{"compound": "single Nb atom on freestanding pristine monolayer PtS2 in the 1T phase", "method": "rev-vdW-DF2 on r2SCAN+rVV10 geometries", "remark": "not checked against measurements; a trap on the path costs more to leave", "barrier to pass through the sheet from where it lands [eV]": 1.80}